First-principles data

AgIn7 in P-6m2, hexagonal
functional: HSE06 hybrid DFT
remark: doubtful: the cell and its end members may not have kept one structure
energy of mixing from Ag and In in the P63/mmc structure: 26.81 meV/atom